Simulation summary

Task: estimate the rev-vdW-DF2 result for the activated complex for nitrogen diffusion into the silicon-terminated (021) face of ZrSi₂ (axes c < a < b, the most weakly bound atom of an adsorbed layer of 9.8 N atoms/nm² (6 per cell), with the others left on the surface, between its most stable site on the surface and that up to 2.58 Å deep) (remark: the layer reconstructs the surface, and other reconstructions may be lower).
Answer: Δr_max of the host atoms (due to all N in the cell) 1.18 angstrom and total strain energy of the substrate in the simulation cell, arising from all its N atoms 5.31 eV

Task: estimate the r2SCAN+rVV10 with HSE06 band edges result for Li on Ge's site in cristobalite-like GeSe2 (space group I-42d) (remark: a charge may not be stable).
Answer: trap level E_t − E_v (2+/3+) 0.22 eV, trap depth E_c − E_t (2+/3+) 2.15 eV, trap level E_t − E_v (1+/2+) 0.28 eV, trap depth E_c − E_t (1+/2+) 2.10 eV, trap level E_t − E_v (0/1+) 0.61 eV and trap depth E_c − E_t (0/1+) 1.76 eV

Q: What does PBEsol give for the band of the O-H stretch of OH bonded to Hf (one mode per cell) at the reacting site after the step (O)2Hf(NEtMe)2* + H2O → (O)2Hf(NEtMe)(OH)* + HNEtMe (earlier: Hf(NEtMe)4 binds at O-H and loses NEtMe as HNEtMe, then the grafted group loses NEtMe as HNEtMe to another O-H) on a-SiO₂ terminated by OH at an areal density of 4.1 nm⁻² (1.5 nm² cell) (remark: not checked against measurements; one small patch, and a learned potential made the glass; the product may have lower forms; rough, from few k-points)?
A: The infrared band strength per cell, summed over the two in-plane axes is 3.9 km/mol.

Q: What does RPBE at r2SCAN's lattice give for an oxygen–oxygen defect pair (O(N)–O(N)) in boron nitride (BN) (space group F4̄3m, cubic) (charge 0, Cs symmetry, atom: the defect's O with the shorter distance to its nearest B, with 3 B as neighbours)?
A: The Einstein wavenumber ν̃_E in the stiffest direction with the remaining atoms held fixed is 836 cm-1.

Task: estimate the rev-vdW-DF2//r2SCAN+rVV10 result for the removal of one surface atom as NF3(g) on originally bare ZrN(100) in which 1.2 N per nm² were replaced by 3 F apiece (0.84 nm² cell) (remark: not checked against measurements; an upper bound).
Answer: E_removal (easiest site found, any ligands from the surface) 16.60 eV

Q: What does HSE06 ΔSCF on HSE06+D3(BJ) geometries give for a Hf atom (bonded to 6 O at 2.07 to 2.21 Å; 2.1 Å from the defect's centre; 5.3 Å into the amorphous HfO2 from the interface) at an O vacancy (charge 0; 5.1 Å into the amorphous HfO2 from the interface) in a stack of non-crystalline HfO₂ on top of a single MoS₂ monolayer (remark: atoms' shifts narrowly missed their lab check; one small model of the interface; the frozen core made Hf's shifts 21% too large in test molecules)?
A: The E_B(Hf 4f, with defect) − E_B(Hf 4f, same atom without defect) is -0.75 eV.

Q: What does HSE06 give for Ga on Si's site next to Te on Si's site in diamond cubic Si (space group Fd-3m) (in its lowest form at each charge)?
A: The relaxation volume ΔV_rel of the 0 charge state is 14.3 Å3, the dE_f/dε for biaxial strain in the (001) plane, tension positive, q = 0 is -110 meV/%, the dE_f/dε for uniaxial stress ∥ [110] (ε > 0 in tension, q = 0, min. over orientations) is -67 meV/% and the dE_f/dε for uniaxial stress ∥ [110] (ε > 0 in tension, q = 0, max. over orientations) is -36 meV/%.

Q: What does r²SCAN give for Pca2₁ HfO₂ with 6.25% Sc on cation sites, compensated by vacancies on 1.56% of O sites ((111) film at -3% biaxial strain, one quasi-random Hf30Sc2O63 cell, uniform polarization reversal through the tetragonal structure) (remark: the same calculation in r2SCAN+rVV10 missed its lab check; real films switch at far lower fields)?
A: The intrinsic coercive field from the maximum slope of the switching path, forward is 10.3 MV/cm and the intrinsic E_c from the steepest slope of the path (backward) is 12.3 MV/cm.

Task: estimate the optB88-vdW on rev-vdW-DF2 geometries result for an ordered monolayer of the amine C6H7N (R-NH2 → RNH2*, R = phenyl) on clean RuAl(110) (3.19 molecules per nm², 2 per cell) (remark: this kind of calculation missed its lab check; r2SCAN+rVV10's magnetism here may be an artefact; such changes were mostly too negative; noisy by about 0.05 eV; a ring has leant over, and binds through its carbons).
Answer: Φ_coated − Φ_uncoated -1.92 eV

Q: What does transition-state theory with Eckart tunneling on ωB97M-V//ωB97X-D3(BJ) give for the gas-phase ligand exchange Cu(iPr-amd) + SiH(CH3)3 → CuH + Si(CH3)3(N(C(CH3)(NCH(CH3)2))(CH(CH3)2)) (iPr-amd: N,N'-diisopropylacetamidinate) (remark: not checked against measurements)?
A: The log₁₀ of the second-order rate constant (cm³ molecule⁻¹ s⁻¹) in the infinite-pressure limit at 100 °C is -18.0, the log₁₀ of the second-order rate constant (cm³ molecule⁻¹ s⁻¹) in the infinite-pressure limit at 200 °C is -17.6, the log₁₀ of the second-order rate constant (cm³ molecule⁻¹ s⁻¹) in the infinite-pressure limit at 300 °C is -17.3 and the log₁₀ of the second-order rate constant (cm³ molecule⁻¹ s⁻¹) in the infinite-pressure limit at 400 °C is -17.1.

Task: estimate the r2SCAN+rVV10 result for a freestanding (001)-oriented ZrO₂ thin film 6 cation layers thick, cut from the ferroelectric orthorhombic Pca2_1 phase (polar axis c, at -1.5% biaxial strain, bare, faces named by its polarization as cut) (remark: not checked against measurements; the film left that phase as it relaxed, and what it became depends on the search).
Answer: average bond length d_avg of O coordinated to 3 metal atoms at the surface with negative polarization charge 2.06 angstrom and average Bader charge of 3-fold cation-coordinated oxygen at the negatively polarized surface -1.29 e

Q: What does r²SCAN give for Be substituting for Ni in amorphous Ni₅₀Ta₅₀ (mean over sites) (remark: this method missed its lab check; a learned potential made the glass; only 2 sites gave a value; sites were chosen for an easy hop of the host's atom)?
A: The vacancy-hop activation energy relative to Ni self-diffusion (migration barrier difference minus binding energy) is 0.31 eV.